First-principles data

According to TASK, H_i near the interfaces of the HfO2/SiO2/Si(110) stack (6.5 Å into the Si from interface 1, the upper (110) face of Si against SiO2, bonded to 2 Si at charge +1, bonded to 1 Si at charge -1) (remark: one site in one model; the same calculation in HSE06 missed its lab check) has a Hubbard U of the defect level, U_eff, with q = 0 as the middle charge state of -0.27 eV.
According to DFT-HSE06, interstitial In near the a-HfO2/a-InGaZn4O7 interface (6.0 Å into the amorphous HfO2 from interface 1, bonded to 6 O at charge +3, bonded to 1 Hf + 3 O at charge +1) (remark: one site in one model; not converged with the cell's size; this method missed its lab check) has a Hubbard U of the defect level, U_eff, with q = +2 as the middle charge state of -0.65 eV.
At the DFT-HSE06 level, C on Si's site near the interface of nitrided SiO2 on the polar faces of 4H-SiC (3.9 Å into the 4H-SiC from interface 2, the C face, (000-1), of 4H-SiC against nitrided SiO2, at a site bonded to 4 C) (remark: one site in one model; this method missed its lab check) shows a Hubbard U of the defect level, U_eff, with q = 0 as the middle charge state of 3.99 eV and a Hubbard U of the defect level, U_eff, with q = -1 as the middle charge state of -0.69 eV.
At the HISS level, the N dopant at the O site of amorphous Ga-Zn-O with cation ratio Ga:Zn = 1:2 (mean over sites) (remark: a learned potential made the glass; not checked against measurements, and a related check on crystals missed; a single hole may be bound too weakly) shows an effective U parameter (correlation energy) of 0.48 eV.
At the DFT-HSE06 level, Hf on the Si site near the interface of HfO2 on Si(001) (1.3 Å into the Si from interface 2, the lower (001) face of Si against HfO2, at a site bonded to 4 Si) (remark: one site in one model; includes a wider rearrangement of the stack; not converged with the cell's size; its depth differs with its charge) shows a Hubbard U of the defect level, U_eff, with q = +1 as the middle charge state of -1.09 eV.
At the DFT-r2SCAN level, interstitial H near the interface of amorphous La2O3 on amorphous SiO2 (4.2 Å into the amorphous SiO2 from interface 1, bonded to 1 O at charge +1, bonded to 1 Si at charge -1) (remark: one site in one model; not converged with the cell's size; its depth differs with its charge; the same calculation in HSE06 missed its lab check) shows a Hubbard U of the defect level, U_eff, with q = 0 as the middle charge state of -2.41 eV.
According to DFT-HSE06, N on O's site in amorphous In-Ga-Zn oxide (In:Ga:Zn = 3:1:1) (mean over sites) (remark: a learned potential made the glass; not checked against measurements, and a related check on crystals missed; a single hole may be bound too weakly) has an effective U parameter (correlation energy) of -0.09 eV.
At the HSE06 (relaxed in HSE06) level, a single N-for-O substitution in an amorphous oxide with cation composition In:Ga:Zn = 5:1:3 (at an O site originally bonded to Zn at 1.91 Å, Zn at 1.99 Å, In at 2.25 Å) (remark: a learned potential made the glass; not checked against measurements, and a related check on crystals missed; one site in one model) shows an effective U parameter (correlation energy) of -0.70 eV.
At the DFT-r2SCAN level, V_Ge near the HfO2/Ge(001) interface (3.2 Å into the Ge from interface 1, the upper (001) face of Ge against HfO2, at a site bonded to 4 Ge) (remark: one site in one model; includes a wider rearrangement of the stack; not converged with the cell's size; the same calculation in HSE06 missed its lab check) shows a Hubbard U of the defect level, U_eff, with q = -1 as the middle charge state of 0.81 eV and a Hubbard U of the defect level, U_eff, with q = -2 as the middle charge state of 0.21 eV.
At the DFT-HSE06 level, an O vacancy near the interface of GeO2 on Ge(111) (3.6 Å into the amorphous GeO2 from interface 1, at a site bonded to 2 Ge) (remark: one site in one model; this method missed its lab check) shows a Hubbard U of the defect level, U_eff, with q = -1 as the middle charge state of -0.40 eV.
According to DFT-HSE06, an In vacancy near the heterointerface of In0.5Ga0.5As grown pseudomorphically on InP(001) (5.1 Å into the In0.5Ga0.5As from interface 1, at a site bonded to 4 As) (remark: one site in one model; this method missed its lab check) has a Hubbard U of the defect level, U_eff, with q = -2 as the middle charge state of 0.24 eV.
According to HISS, N on O's site near the interface of SiO2 on the polar faces of Al0.25Ga0.75N (5.5 Å into the amorphous SiO2 from interface 2, the N face, (000-1), of Al0.25Ga0.75N against SiO2, at a site bonded to 2 Si) (remark: one site in one model; its depth differs with its charge; the same calculation in HSE06 missed its lab check) has a Hubbard U of the defect level, U_eff, with q = 0 as the middle charge state of 0.59 eV.